DFT results

diamond-cubic Ge in No. 227, chromium at a substitutional site, sublattice concentration 1/54 by r2SCAN meta-GGA (remark: doubtful: the moment doesn't fit the electron count, so bands are partly filled on this k-mesh) → net μ_spin per cell 2.212 μ_B, maximum site-projected spin moment 2.932 μ_B